Calculated properties

When the (0001) surface of Mn3Pt (P63/mmc) (7.9 Å film) is calculated with PBEsol (remark: doubtful: it includes the strain energy of another functional's geometry), the surface energy is 2.87 J/m2.

When a (11$\bar{2}$0) slab of HfZrN$_{2}$ (hafnium zirconium nitride) (P$\bar{6}$m2) (t$_{film}$ = 7.9 Å) is calculated with PBE, the surface energy is 2.46 J/m2.

We ran PBEsol on a (110) slab of MoGeSi (I4mm) (t$_{film}$ = 4.6 Å) (remark: doubtful: it includes the strain energy of another functional's geometry) and found that its surface energy is 2.16 J/m2.

When a (110) slab of thortveitite (Sc$_{2}$Si$_{2}$O$_{7}$) (t$_{film}$ = 10.2 Å) is calculated with PBEsol, the surface energy is 0.96 J/m2.

When the (100) surface of HfO2 (Pca21) (10.6 Å film) is calculated with PW91 (remark: doubtful: it includes the strain energy of another functional's geometry), the surface energy is 1.22 J/m2.

We ran PBEsol on the (110) surface of beta-tin Si (I41/amd) (21.9 Å film) and found that its surface energy is 1.34 J/m2. When Si (Fd-3m) is measured, the surface energy is 1.81 J/m² (single crystal, (110) face, double cantilever beam).

We ran PET-MAD-S 1.6 (machine-learned potential) on a (10$\bar{1}$0) slab of hexagonal PbPt (t$_{film}$ = 15.2 Å) and found that its surface energy is 0.71 J/m2.

When a (100) slab of Ga$_{2}$InPSb$_{2}$ (I$\bar{4}$m2) (t$_{film}$ = 6.4 Å) is calculated with PBEsol, the surface energy is 0.55 J/m2.

When the (11-20) surface of MgZnO2 (P3m1) (8.2 Å film) is calculated with PBE, the surface energy is 1.10 J/m2.

When the (11-20) surface of wurtzite ZnS (P63mc) (3.8 Å film) is calculated with LDA (remark: doubtful: it includes the strain energy of another functional's geometry), the surface energy is 0.48 J/m2.

We ran r²SCAN on a (11$\bar{2}$0) slab of AlGaAsSb (R3m) (t$_{film}$ = 4.2 Å) (remark: doubtful: it includes the strain energy of another functional's geometry) and found that its surface energy is 0.53 J/m2.

We ran PBEsol on the (101) surface of rutile GeO2 (P42/mnm) (4.8 Å film) and found that its surface energy is 1.13 J/m2.

When a (100) slab of Pt$_{2}$GeSi (Pmn2$_{1}$) (t$_{film}$ = 5.4 Å) is calculated with PET-OMat-S (machine-learned potential), the surface energy is 1.18 J/m2.

When the (001) surface of AgAsO2 (C2) (18.9 Å film) is calculated with r²SCAN (remark: doubtful: it includes the strain energy of another functional's geometry), the surface energy is 0.36 J/m2.

We ran PBEsol on a (001) slab of TiO$_{2}$ (titanium oxide) (Pnma) (t$_{film}$ = 18.0 Å) and found that its surface energy is 0.80 J/m2. Experimentally, TiO2 (rutile, P42/mnm) has a mean surface energy of 2.2 J/m² (anhydrous surface).

We ran PBE on a (110) slab of Pt2Mo-type Ni$_{2}$Mo (t$_{film}$ = 8.4 Å) (remark: doubtful: it includes the strain energy of another functional's geometry) and found that its surface energy is 2.20 J/m2.

When the (001) surface of rock-salt YbS (Fm-3m) (17.0 Å film) is calculated with PBE+D3(BJ) (remark: doubtful: it includes the strain energy of another functional's geometry), the surface energy is 0.83 J/m2.

We ran PET-MAD-S 1.6 (machine-learned potential) on a (11$\bar{2}$0) slab of Si$_{2}$CGe (R3m) (t$_{film}$ = 6.8 Å) and found that its surface energy is 0.71 J/m2.

We ran PET-OMat-S (machine-learned potential) on a (100) slab of intermetallic Ag$_{2}$CuSn (Pmn2$_{1}$) (t$_{film}$ = 6.9 Å) and found that its surface energy is 0.64 J/m2.

When a (010) slab of intermetallic TiW$_{7}$ (Cmmm) (t$_{film}$ = 11.2 Å) is calculated with EAM (force field), the surface energy is 2.39 J/m2.

When a (11$\bar{2}$0) slab of ZrHfCN (P3m1) (t$_{film}$ = 6.4 Å) is calculated with PET-MAD-S 1.6 (machine-learned potential), the surface energy is 2.93 J/m2.

When a (010) slab of intermetallic WMo (Cmmm) (t$_{film}$ = 6.7 Å) is calculated with SevenNet-0 (machine-learned potential), the surface energy is 3.53 J/m2.

We ran r²SCAN on a (11$\bar{2}$0) slab of Al$_{4}$GaPAs$_{4}$ (R3m) (t$_{film}$ = 8.0 Å) and found that its surface energy is 0.84 J/m2.

We ran PBEsol on a (11$\bar{2}$0) slab of Li$_{2}$TaNbO$_{6}$ (lithium tantalum niobium oxide) (R$\bar{3}$) (t$_{film}$ = 5.2 Å) and found that its surface energy is 0.94 J/m2.